First-principles data

An O atom (bonded to 2 In and 2 Ga; 1.99 Å from the defect) at an O vacancy holding two H (charge +2; as one H on metal and a hydroxyl; the missing O was bonded to 3 Ga; nearest metals Ga at 1.6 Å, Ga at 2.1 Å, Ga at 2.7 Å, Ga at 2.9 Å and In at 3.4 Å) in a-InGaZnO4 (cooling rate 3 K/ps) was studied in r²SCAN (remark: such values missed their lab check; a learned potential made the glass; includes a lasting rearrangement of the glass), where its C_Q(¹⁷O) equals -2.01 MHz and its quadrupolar asymmetry equals 0.35. Within r²SCAN, an O atom (bonded to 2 Ga and 1 Zn; 2.87 Å from the defect) at an O vacancy holding one H (charge +1; as H on metal; the missing O was bonded to 1 In, 1 Ga and 2 Zn; nearest metals Ga at 1.7 Å, Zn at 2.1 Å, Zn at 2.3 Å, In at 2.8 Å and Ga at 3.5 Å) in amorphous In-Ga-Zn oxide (In:Ga:Zn = 1:3:2) (remark: such values missed their lab check; a learned potential made the glass) is found to have a C_Q(¹⁷O) of 4.10 MHz and a quadrupolar asymmetry of 0.22.